crystal; symmetry; case; theory; remark; result
Ta2WNb3; Amm2; -; DFT-r2SCAN; -; "density of states within about 0.2 eV of the Fermi level 1.127 states/eV per atom; Drude plasma energy (mean over directions) 7.331 eV; resistivity times mean free path, ρλ (mean over directions) 5.628 10⁻¹⁶ Ω m²"
CaCrMnP2; I-4m2; -1.5% biaxial strain in the (100) plane; BLYP; -; "density of states within about 0.2 eV of the Fermi level 0.566 states/eV per atom; spin polarisation near the Fermi level 1.23 %; largest spin moment on one atom 1.611 μB"
Sc3TiAu4; P4/mmm; on the lattice of Sc3TiIr4; SOGGA; -; density of states within about 0.2 eV of the Fermi level 0.886 states/eV per atom
L12 TaRh3; -; -2.4% uniaxial strain along [001]; DFT-PBEsol; -; "density of states within about 0.2 eV of the Fermi level 0.521 states/eV per atom; mean Fermi velocity 5.369 10⁵ m/s; energy relative to the unstrained cell 9.031 meV/atom; uniaxial stress, positive in tension -8.316 GPa"
CaRhNiSi2; I-4m2; +2.4% uniaxial strain along [110], other dimensions held; DFT-HSE06; -; "density of states within about 0.2 eV of the Fermi level 0.461 states/eV per atom; energy relative to the unstrained cell 4.580 meV/atom; uniaxial stress, positive in tension 3.335 GPa"
NbMoS2Se2; P-6m2; -; GFN1-xTB (tight binding); doubtful: it relaxed to a cell whose proportions differ from the given one's by over 8%; density of states within about 0.2 eV of the Fermi level 0.860 states/eV per atom
Fe3Zn; P-6m2; -; optB86b-vdW; -; "density of states within about 0.2 eV of the Fermi level 0.856 states/eV per atom; mean Fermi velocity 2.698 10⁵ m/s"
YPd2Al; P63/mmc; +2.25% shear strain between [11-20] and [1-100]; r²SCAN+SOC; -; "density of states within about 0.2 eV of the Fermi level 0.549 states/eV per atom; energy relative to the unstrained cell 0.885 meV/atom; shear stress 0.732 GPa"
PtTiGeSi; Pmn21; -; DFT-r2SCAN; -; density of states within about 0.2 eV of the Fermi level 0.364 states/eV per atom
Ca2PdCuP2; P-6m2; -; HSEsol+SOC; -; density of states within about 0.2 eV of the Fermi level 0.166 states/eV per atom
Hf2ZrTaN4; Pmm2; -; r²SCAN+SOC; -; density of states within about 0.2 eV of the Fermi level 0.345 states/eV per atom
Li3Tl; Fm-3m; at 3 GPa; DFT-PBEsol; -; "density of states within about 0.2 eV of the Fermi level 0.358 states/eV per atom; mean Fermi velocity 8.985 10⁵ m/s"